Simulation summary

Calculations on Sr4Sn2Se9 in Pbam with r²SCAN+rVV10 shifted to the HSE06 gap yield a refractive index for 589 nm light polarised parallel to the a-axis of 3.50, a RI at 589 nm (along b) of 3.09 and a refractive index along the c axis at 589 nm of 2.86. With r²SCAN, we obtain for Ca2AuGe in P4/mmm an average partial charge on calcium by Bader partitioning of 1.37 e, an average partial charge on gold by Bader partitioning of -1.29 e and an average partial charge on germanium by Bader partitioning of -1.46 e.